Simulation summary

compound, space group, system, theory, remark, result
BeTi, Pm-3m, "neutral Ti-on-Be antisite, 64-atom cell", r2SCAN+D3(BJ)-ATM, "doubtful: the moment doesn't fit the electron count, so bands are partly filled on this k-mesh", total spin moment per cell 3.329 Bohr magnetons; largest on-site spin moment 1.361 Bohr magnetons
cubic barium tin oxide, -, "barium-site titanium, 1 of 7 replaced", r2SCAN+D3(BJ), "doubtful: the moment doesn't fit the electron count, so bands are partly filled on this k-mesh", total spin moment per cell 1.395 Bohr magnetons; largest on-site spin moment 0.908 Bohr magnetons
CaNi2P2O8, R-3, "calcium-site sodium, 1 of 4 replaced", GGA-PBEsol, doubtful, total spin moment per cell 0.003 Bohr magnetons; largest on-site spin moment 1.566 Bohr magnetons
elemental silicon, Ia-3, "gallium on a lattice site, 1 of 64 replaced", WC, doubtful, total spin moment per cell 0.006 Bohr magnetons; largest on-site spin moment 0.001 Bohr magnetons
ordered CdS0.25Se0.75, P3m1, "cadmium-site gallium (site 3 of 8), 1 of 24 replaced", GGA-PBEsol, doubtful, total spin moment per cell 0.095 Bohr magnetons; largest on-site spin moment 0.021 Bohr magnetons
Cd5ZnSTe5, Pmm2, "neutral cadmium vacancy defect (site 2 of 5), 24-atom host supercell", HISS, doubtful, total spin moment per cell 0.250 Bohr magnetons; largest on-site spin moment 0.121 Bohr magnetons
zinc-blende CdTe, F-43m, "Hf substituting for Cd, 1 in 16", r2SCAN+rVV10, "doubtful: the moment doesn't fit the electron count, so bands are partly filled on this k-mesh", total spin moment per cell 1.75 Bohr magnetons; largest on-site spin moment 0.902 Bohr magnetons
stannite Cu2HgSnSe4, I-42m, "tin-site iron, 1 of 4 replaced", r²SCAN, -, total spin moment per cell 4 Bohr magnetons; largest on-site spin moment 3.563 Bohr magnetons
ordered Mg0.5Cd0.25Zn0.25O, I-42m, "cadmium-site copper, 1 of 8 replaced", GAM, -, total spin moment per cell 1 Bohr magnetons; largest on-site spin moment 0.512 Bohr magnetons
Li2AgBiCl6, R3, "bismuth-site silicon, 1 of 4 replaced", r2SCAN+rVV10, -, total spin moment per cell 1 Bohr magnetons; largest on-site spin moment 0.356 Bohr magnetons
LaCO, C2/m, "carbon-site nitrogen, 1 of 8 replaced", GGA-PBEsol, "doubtful: the moment doesn't fit the electron count, so bands are partly filled on this k-mesh", total spin moment per cell 0.777 Bohr magnetons; largest on-site spin moment 0.084 Bohr magnetons
ordered Mg0.5Hg0.25Zn0.25Te, P3m1, "neutral zinc vacancy defect, 32-atom host supercell", GGA-PBEsol, doubtful, total spin moment per cell 0.259 Bohr magnetons; largest on-site spin moment 0.042 Bohr magnetons
double perovskite Cs2AgAuCl6, I4/mmm, "chlorine-site tellurium (next to 1 Ag), 1 of 24 replaced", r²SCAN, -, total spin moment per cell 1 Bohr magnetons; largest on-site spin moment 0.591 Bohr magnetons
Ga5Al3P5As3, Pm, "neutral Ga-on-As antisite (site 1 of 3), 32-atom cell", WC, doubtful, total spin moment per cell 0.425 Bohr magnetons; largest on-site spin moment 0.044 Bohr magnetons
ordered Sr0.5Ca0.5TiO3, I-42m, "neutral titanium vacancy defect, 40-atom host supercell", PBEsol+U, -, total spin moment per cell 3.981 Bohr magnetons; largest on-site spin moment 0.407 Bohr magnetons
In6P2As3Sb, P-4m2, "Sn substituting for Sb, 1 in 4", r²SCAN, doubtful, total spin moment per cell 0.259 Bohr magnetons; largest on-site spin moment 0.056 Bohr magnetons
ordered Mg0.75Zn0.25O, R3m, "oxygen-site nitrogen (site 1 of 8), 4.17% N-doped", PBEsol+SOC, -, total spin moment per cell 1.001 Bohr magnetons; largest on-site spin moment 0.343 Bohr magnetons; maximum magnitude of the site-projected orbital moment 0.005 Bohr magnetons
MgGa2HfO6, R3, "neutral magnesium on the gallium site (site 1 of 2), 40-atom host supercell", r²SCAN, -, total spin moment per cell 1 Bohr magnetons; largest on-site spin moment 0.114 Bohr magnetons
potassium chromite, P63/mmc, "neutral oxygen vacancy defect, 32-atom host supercell", vdW-DF-cx, not the ground state, total spin moment per cell 24 Bohr magnetons; largest on-site spin moment 2.801 Bohr magnetons
Cs2Li4AsSb, Pmm2, "Pb substituting for Li (next to 1 As, 3 Li and 2 Sb), 1 in 16", r2SCAN+rVV10, doubtful, total spin moment per cell 0.500 Bohr magnetons; largest on-site spin moment 0.084 Bohr magnetons
LiMgFeO3, C2, "iron-site cobalt, 1 of 8 replaced", r²SCAN, -, total spin moment per cell 1 Bohr magnetons; largest on-site spin moment 3.995 Bohr magnetons
BiSeO, I4/mmm, "P substituting for Se, 1 in 10", r²SCAN, -, total spin moment per cell 1 Bohr magnetons; largest on-site spin moment 0.183 Bohr magnetons
YSc2In3N6, P4/mmm, "neutral yttrium vacancy defect, 48-atom host supercell", TASK, -, total spin moment per cell 3 Bohr magnetons; largest on-site spin moment 0.343 Bohr magnetons
FeIn2Se4, I-42m, "Zn substituting for Fe, 1 in 5", HSE12s, -, total spin moment per cell 16 Bohr magnetons; largest on-site spin moment 3.651 Bohr magnetons
La2GeMoO8, I-4, "neutral germanium vacancy defect, 48-atom host supercell", GGA-PBEsol, -, total spin moment per cell 4 Bohr magnetons; largest on-site spin moment 0.595 Bohr magnetons
FeGe2, I4/mcm, "In substituting for Ge, 1 in 16", HSE06, doubtful, total spin moment per cell 17.59 Bohr magnetons
AuO, I41/a, "oxygen-site nitrogen, 1 of 16 replaced", r2SCAN+D3(BJ)-ATM, -, total spin moment per cell 1 Bohr magnetons; largest on-site spin moment 0.621 Bohr magnetons
BaCeN2, P63/mmc, "neutral nitrogen vacancy defect, 32-atom host supercell", GGA-PBEsol, "doubtful: the moment doesn't fit the electron count, so bands are partly filled on this k-mesh", total spin moment per cell 0.501 Bohr magnetons; largest on-site spin moment 0.061 Bohr magnetons
InGa6AlN8, F-43m, "neutral N vacancy (next to 1 Al and 3 Ga), 32-atom cell", r²SCAN, "doubtful: the moment doesn't fit the electron count, so bands are partly filled on this k-mesh", total spin moment per cell 0.777 Bohr magnetons; largest on-site spin moment 0.117 Bohr magnetons
4M-yttrium selenide fluoride, -, "selenium-site antimony (site 4 of 4), 1 of 16 replaced", PBE0, -, total spin moment per cell 1 Bohr magnetons; largest on-site spin moment 0.439 Bohr magnetons
In4Ga3P6As, R3m, "phosphorus-site germanium (site 1 of 6), 1 of 18 replaced", rVV10, doubtful, total spin moment per cell 0.352 Bohr magnetons; largest on-site spin moment 0.029 Bohr magnetons
Ba2ZrCrO6, Fm-3m, "chromium-site molybdenum, 1 of 4 replaced", HSE06, -, total spin moment per cell 8 Bohr magnetons; largest on-site spin moment 2.624 Bohr magnetons